{"compound": "cubic Zr3NaN4", "space_group": "Pm-3m", "method": "PBEsol, quasi-harmonic to first order", "average linear thermal expansion coefficient at 300 K (PBEsol) [ppm/K]": 9.4, "mean linear CTE (300–1000 K, PBEsol) [ppm/K]": 10.6, "mode-averaged Grüneisen parameter at 300 K calculated with the PBEsol functional": 2.28, "PBEsol thermal pressure coefficient at 300 K [MPa/K]": 6.37}
{"compound": "hexagonal SnPd2Dy", "space_group": "P6_3/mmc", "method": "PBEsol, quasi-harmonic to first order", "average linear thermal expansion coefficient at 300 K (PBEsol) [ppm/K]": 11.7, "mean linear CTE (300–1000 K, PBEsol) [ppm/K]": 12.0, "mode-averaged Grüneisen parameter at 300 K calculated with the PBEsol functional": 2.01, "PBEsol thermal pressure coefficient at 300 K [MPa/K]": 4.19}
{"compound": "cubic Sn3Ac4", "space_group": "I-43d", "method": "PBEsol, quasi-harmonic to first order", "average linear thermal expansion coefficient at 300 K (PBEsol) [ppm/K]": 11.0, "mean linear CTE (300–1000 K, PBEsol) [ppm/K]": 10.8, "mode-averaged Grüneisen parameter at 300 K calculated with the PBEsol functional": 1.28, "PBEsol thermal pressure coefficient at 300 K [MPa/K]": 1.46}